Computed values

## bixbyite In₂O₃ (Ia-3), Hf–O complex (Hf_In–Oᵢ), charge 0, spin 1/2, on the In site with 6 O at a mean 2.19 Å, about C1 symmetry, nucleus: O with 1 Hf at 2.07 Å, 1 O at 2.09 Å and 2 In at 2.09 to 2.19 Å, 2.09 Å from the atom with the most spin
HSE06 results
remark: this charge is never the stable one
Np↑ − Np↓ in the atom's PAW sphere: 0.339 electrons